r2SCAN meta-GGA gives an O atom (bonded to 2 Ga and 1 Zn; 3.69 Å from the defect) at an O vacancy holding two H (charge +2; as one H on metal and a hydroxyl; the missing O was bonded to 4 Zn; nearest metals Zn at 1.8 Å, Zn at 2.1 Å, Zn at 2.7 Å, Zn at 2.9 Å and Ga at 3.5 Å) in amorphous In-Ga-Zn oxide (In:Ga:Zn = 1:3:6) (remark: such values missed their lab check; a learned potential made the glass) a ¹⁷O quadrupolar coupling constant C_Q of 5.21 MHz and an EFG tensor asymmetry of 0.50.
transition-state theory on r2SCAN+rVV10 with PBEsol's prefactor predicts that a single Y adatom on Rh(110) (remark: this method missed its lab check on barriers; the slab's magnetism may be an artefact) has a k_hop,2 per path, second-easiest direction (T = 25 °C) of 1e-08 s⁻¹, a k_hop,2 per path, second-easiest direction (T = 100 °C) of 0.00011 s⁻¹, a k_hop,2 per path, second-easiest direction (T = 250 °C) of 4.7 s⁻¹ and a k_hop,2 per path, second-easiest direction (T = 400 °C) of 1700 s⁻¹.
HSE06 hybrid DFT gives a substitutional I atom in diamond-cubic germanium in Fd3̄m (defect charge of +1) (remark: rough, as its electronic state depends on the k-points; the force constants are rough) a stretching force constant between iodine and each of its 4 nearest germanium atoms of 1.4 eV/Å².
B2GP-PLYP-D3(BJ)//ωB97X-D3(BJ) gives the gas-phase ion-pair formation e⁻ + Zr(NMe2)3(SMe) → Zr(NMe2)2(SMe)⁺ + NMe2⁻ + e⁻ (remark: not checked against measurements) a reaction threshold energy from thermochemistry at 0 K of 8.94 eV.
DD-r2SCAN gives P at the Si position next to a C self-interstitial in 4H-silicon carbide in P6₃mc (charge-state-specific ground-state geometry) (remark: not checked against measurements) a V_rel (q = 0) of 9.7 Å3, a slope of the defect formation energy versus biaxial strain in the (001) plane (tensile positive) for charge state 0 of -374 meV/%, a lowest slope of formation energy vs. tensile strain among defect orientations, uniaxial stress along [100], charge 0 of -235 meV/% and a highest slope of formation energy vs. tensile strain among defect orientations, uniaxial stress along [100], charge 0 of 22 meV/%.
r2SCAN meta-GGA gives an O atom (bonded to 1 In, 1 Ga and 2 Zn; 2.86 Å from the defect) at an O vacancy holding one H (charge -1; as H on metal; the missing O was bonded to 1 In, 1 Ga and 1 Zn; nearest metals Zn at 1.7 Å, Ga at 1.7 Å, In at 2.3 Å, In at 2.8 Å and Zn at 3.2 Å) in amorphous 2:1:3 indium-gallium-zinc oxide (remark: such values missed their lab check; a learned potential made the glass; it may ionize in a larger cell; metals trap two of the electrons, and in HSE06 such forms are almost never as stable as charge +1; the sign means little, as η is near 1) a ¹⁷O quadrupolar coupling constant C_Q of 1.59 MHz and an EFG tensor asymmetry of 0.90.
LAK with a full core hole on r2SCAN geometries gives an O atom (neighbours Ga at 1.83 Å (which has 4 O), Ga at 2.01 Å (5 O), Ga at 2.10 Å (5 O); 2.22 Å from the defect) at an O vacancy (charge +2; the missing O was bonded to 3 Ga; nearest metals Ga at 1.8 Å, Ga at 2.5 Å, Ga at 2.5 Å, Ga at 2.5 Å and Ga at 3.1 Å) in amorphous Ga2O3 (remark: such values missed their lab check; a learned potential made the glass; includes a lasting rearrangement of the glass) an O K-edge NEXAFS onset shift referenced to the same atom without the defect of -0.29 eV and a shift of the intensity-weighted mean energy of the O K-edge absorption vs. the same atom with the defect absent of -0.56 eV.
r2SCAN meta-GGA predicts that interstitial-type O defect near the boundary of non-crystalline Al₂O₃ on non-crystalline InGaZnO₄ (within amorphous InGaZnO₄ at 3.0 Å from interface 2, bonding changes from 1 In + 1 O + 1 Zn at charge 0 to 1 Al + 2 In + 1 Zn at charge -2) (remark: one site in one model; the glass itself may hold the carrier; includes a wider rearrangement of the stack; not converged with the cell's size; its depth differs with its charge; the same calculation in HSE06 missed its lab check) has a Fermi level above the amorphous InGaZnO₄ VBM at which charge states 0 and -2 have equal formation energy of 0.49 eV.
PBEsol on HSE06 geometries predicts that Ti at the Hf position next to the F interstitial in monoclinic hafnium oxide (charge -2, spin 1/2, about C1 symmetry, nucleus: Ti with 7 O at 1.97 to 2.39 Å, part of the defect and with the most spin) (remark: not checked against measurements) has a nuclear quadrupole coupling constant CQ of ⁴⁷Ti of 32.1 MHz.
r2SCAN ΔSCF on HSE06 geometries predicts that an O atom (bonded to 1 Ga at 1.83 Å and 2 Hf at 2.16 to 2.25 Å; 3.1 Å from the defect's centre; 0.8 Å into the amorphous HfO2 from the interface) at In on Hf's site (charge -1; 0.6 Å into the amorphous HfO2 from the interface) in a stack of amorphous HfO2 on amorphous InGaZn4O7 (remark: atoms' shifts narrowly missed their lab check; one small model of the interface) has an O 1s BE shift vs. the same atom without the defect of -0.11 eV.
ωB97X-D3(BJ) gives the gas-phase conversion of Ga(NH₂)F₂ to Ga(NH₂)₂F via protonolysis by NH₃ with release of HF a distance between the Ga and F atoms of the reacting bond in the first reactant of 1.74 Å, a Mayer bond order of the reacting Ga-F bond in the first reactant of 1.01, a Ga partial charge in the first reactant (Hirshfeld scheme) of 0.72 e, a H–N bond length (reacting bond, second reactant) of 1.01 Å and a Mayer bond order of the reacting H-N bond in the second reactant of 1.00.
r2SCAN+rVV10 predicts that the etch step *GaBr2 + Br2(g) → *GaBr2-Br + Br (on 1 As), where Br is shared with In (Br2 splitting its Br-Br bond; once the site has reacted with 2 Br2) on bare In0.5Ga0.5As(110) (1.46 nm² cell) (remark: the alloy is an ordered stand-in; the reference surface relaxed to a lower form) has a ZPE correction to E_ads before reaction of 0.02 eV and a zero-point energy correction to the reaction energy, from separated reactants to product of 0.02 eV.